hexagonal tungsten disulfide (WS2) [#194], 2D slab, 1 monolayer by DFT (LDA) → me* 0.31 m0